First-principles data

methylated amorphous SiO2 (a model of SiOCH), with 2.8 Si-CH3 and 1.4 OH per nm², methylsilane adsorbed, 1.45 nm² cell by HSE06-D3(BJ)//r2SCAN+rVV10 (remark: not checked against measurements; one patch of a glass that a learned potential made; the slab may have a lower form) → energy of molecular adsorption, with negative values meaning bound -0.52 eV